First-principles data

With PET-MAD-S 1.6 (machine-learned potential), we obtain for a (112̄0) slab of hexagonal Mo₂CSi in No. 187 (7.4 Å film) an E_surf of 2.8 J/m².